Compound & Symmetry & System & Method & Result \\
\hline
tetragonal CsNa$_{5}$Te$_{3}$ & P4$_{2}$/mnm & - & HSEsol & calculated band gap 2.30 eV \\
ZrTiCr2SnGe & Pmc21 & (011) surface & r2SCAN & surface energy per unit area 1.56 J/m^2 \\